Simulation summary

crystal, method, remark, result
"Al0.75Ga0.25P0.8125Sb0.1875/Si0.0625Ge0.9375 interface, pseudomorphic on GaAs(110)", HSE06+SOC, -, hole barrier from the first layer into the second -0.913 eV; computed first layer's gap 1.595 eV; computed second layer's gap 0.736 eV
"β-Al0.25Ga1.75O3/β-Al0.25In0.25Ga1.5O3 interface, pseudomorphic on β-Al0.25In0.25Ga1.5O3(010)", a dielectric-dependent hybrid+SOC, this method failed a lab check: barrier for holes, hole barrier from the first layer into the second 0.034 eV
AlSb/Cd0.6875Mg0.3125Se0.875Te0.125 on GaSb(110), HSE06+SOC, -, hole barrier from the first layer into the second 1.329 eV; computed first layer's gap 1.433 eV; computed second layer's gap 1.763 eV
La0.5Y0.5Al0.5Sc0.5O3/Ba0.5Ca0.5Sn0.25Ge0.75O3 on La0.5Y0.5Al0.5Sc0.5O3(001), a dielectric-dependent hybrid+SOC, -, hole barrier from the first layer into the second 0.372 eV; computed first layer's gap 6.740 eV; computed second layer's gap 3.089 eV
β-Al0.75In0.5Ga0.75O3/β-Al0.5Ga1.5O3 on β-Ga2O3(−201), a dielectric-dependent hybrid+SOC, this method failed a lab check: barrier for holes, hole barrier from the first layer into the second 0.311 eV
"PbHf0.25Sn0.75O3/PbSnO3 interface, pseudomorphic on PbHf0.25Sn0.75O3(001)", a dielectric-dependent hybrid+SOC, -, hole barrier from the first layer into the second 0.024 eV; computed first layer's gap 3.796 eV; computed second layer's gap 3.014 eV
SrSnO3/Ca0.5Pb0.5SnO3 on SrSnO3(001), a dielectric-dependent hybrid+SOC, -, hole barrier from the first layer into the second -1.318 eV; computed first layer's gap 4.281 eV; computed second layer's gap 3.274 eV
Hg0.5Mg0.5S0.5Te0.5/InP0.5Sb0.5 on InP0.5Sb0.5(110), HSE06+SOC, -, hole barrier from the first layer into the second -0.628 eV; computed first layer's gap 1.120 eV; computed second layer's gap 0.466 eV
"InP/ZnSe0.4375Te0.5625 interface, pseudomorphic on InP(110)", HSE06+SOC, -, hole barrier from the first layer into the second -0.109 eV; computed first layer's gap 1.384 eV; computed second layer's gap 1.887 eV
"InP/Zn0.4375Mg0.5625Se interface, pseudomorphic on InP(110)", HSE06+SOC, -, hole barrier from the first layer into the second 0.933 eV; computed first layer's gap 1.384 eV; computed second layer's gap 2.787 eV
"Y0.5Bi0.5ScO3/K0.5Na0.5NbO3 interface, pseudomorphic on K0.5Na0.5NbO3(001)", a dielectric-dependent hybrid+SOC, -, hole barrier from the first layer into the second 1.015 eV; computed first layer's gap 4.192 eV; computed second layer's gap 3.067 eV
"β-AlIn0.25Ga0.75O3/β-Al0.25Ga1.75O3 interface, pseudomorphic on β-Ga2O3(010)", a dielectric-dependent hybrid+SOC, this method failed a lab check: barrier for holes, hole barrier from the first layer into the second -0.132 eV
"Al0.8125Ga0.1875P/ZnS0.8125Se0.1875 interface, pseudomorphic on ZnS0.8125Se0.1875(110)", HSE06+SOC, -, hole barrier from the first layer into the second 0.603 eV; computed first layer's gap 2.166 eV; computed second layer's gap 3.086 eV
β-In0.25Ga1.75O3/β-AlIn0.5Ga0.5O3 on β-In0.25Ga1.75O3(010), a dielectric-dependent hybrid+SOC, this method failed a lab check: barrier for holes, hole barrier from the first layer into the second 0.026 eV
"K0.5Na0.5NbO3/BiScO3 interface, pseudomorphic on KSbO3(001)", a dielectric-dependent hybrid+SOC, -, hole barrier from the first layer into the second -0.670 eV; computed first layer's gap 3.006 eV; computed second layer's gap 3.568 eV
"β-Al0.5In0.25Ga1.25O3/β-Al0.75Ga1.25O3 interface, pseudomorphic on β-Al0.75Ga1.25O3(010)", a dielectric-dependent hybrid+SOC, this method failed a lab check: barrier for holes, hole barrier from the first layer into the second 0.111 eV
"LaScO3/SrHfO3 interface, pseudomorphic on PbSnO3(001)", a dielectric-dependent hybrid+SOC, -, hole barrier from the first layer into the second 0.498 eV; computed first layer's gap 6.150 eV; computed second layer's gap 6.425 eV
"GaSb/Hg0.1875Zn0.8125Te interface, pseudomorphic on GaSb(110)", HSE06+SOC, -, hole barrier from the first layer into the second 0.540 eV; computed first layer's gap 0.593 eV; computed second layer's gap 1.453 eV
"Sr0.5Pb0.5Zr0.5Hf0.5O3/LaAl0.5Y0.5O3 interface, pseudomorphic on LaAl0.5Y0.5O3(001)", a dielectric-dependent hybrid+SOC, -, hole barrier from the first layer into the second 0.739 eV; computed first layer's gap 3.984 eV; computed second layer's gap 6.715 eV
"Al0.1875Ga0.8125N/Al0.0625Ga0.9375N interface, pseudomorphic on ZnO(0001)", HSE06+SOC, this method failed a lab check: barrier for holes, hole barrier from the first layer into the second -0.071 eV
In0.5625Al0.4375As0.4375Sb0.5625/In0.1875Al0.8125As0.4375Sb0.5625 on InAs(001), HSE06+SOC, -, hole barrier from the first layer into the second 0.184 eV; computed first layer's gap 0.880 eV
"La0.5Y0.5ScO3/SrZr0.75Hf0.25O3 interface, pseudomorphic on SrZr0.75Hf0.25O3(001)", a dielectric-dependent hybrid+SOC, -, hole barrier from the first layer into the second 0.652 eV; computed first layer's gap 6.051 eV; computed second layer's gap 6.032 eV
"KNbO3/Ba0.5Sr0.5Zr0.25Ti0.75O3 interface, pseudomorphic on K0.5Ag0.5NbO3(001)", a dielectric-dependent hybrid+SOC, -, hole barrier from the first layer into the second -0.082 eV; computed first layer's gap 2.931 eV; computed second layer's gap 3.548 eV
"Mg0.25Zn0.75O/ZnO interface, pseudomorphic on In0.3125Al0.6875N(0001)", HSE06+SOC, this method failed a lab check: barrier for holes, hole barrier from the first layer into the second -0.195 eV